At the MACE-MPA-0 (machine-learned potential) level, In4PAs2Sb (Pmm2) shows a lowest zone-center optical phonon frequency (negative if imaginary) of 43.65 cm^-1.
At the RPBE level, SnPd2Li (Fm-3m) shows a DOS within ~0.2 eV of EF of 0.420 states/eV per atom and an avg. Fermi velocity vF of 8.351 10⁵ m/s.